Computed values

formula & space group & system & functional & remark & quadrupole coupling eQVzz/h of ⁶⁷Zn [MHz] & field-gradient asymmetry η \\
\hline
wurtzite ZnO & P6$_3$mc, No. 186 & $\mathrm{In_{Zn}}$–$\mathrm{Cu_{Zn}}$ center, charge +1, spin 1/2, about C1 symmetry, nucleus: Zn with 4 O at 1.94 to 2.00 Å, 3.34 Å from the atom with the most spin & HSE06 & the sign means little, as η is near 1 & 7.82 & 0.96 \\